* MoS3 (molybdenum trisulphide), ultrathin sheet, uniaxially strained by +1.5% along a shortest lattice vector, transverse dimensions unchanged: GGA-PBE uniaxial membrane stress (negative in compression) 0.563 N/m
* NiSnO2Cl2, ultrathin sheet, uniaxially strained by -0.75% along a shortest lattice vector: LDA (remark: doubtful) uniaxial membrane stress (negative in compression) -0.876 N/m
* TiSnSSe3, ultrathin sheet, uniaxially strained by -2% along a shortest lattice vector: LDA uniaxial membrane stress (negative in compression) -1.485 N/m
* HfZrSn2Se8, sheet, -1.2% uniaxial strain along a shortest lattice vector: GGA-PBEsol uniaxial membrane stress (negative in compression) -0.634 N/m